First-principles data

Task: estimate the r2SCAN result for the Y-Pd-Ag compound YPdAg (I4mm).
Answer: lightness (L*) 65, CIE 1976 a* coordinate 11, yellowness (b*) -1 and chroma in the CIE L*a*b* colour space 11

Q: What does r2SCAN give for La2Ir2Au (Immm)?
A: The lightness (L*) is 73, the CIE 1976 a* coordinate is 0.00, the yellowness (b*) is -2 and the chroma in the CIE L*a*b* colour space is 2.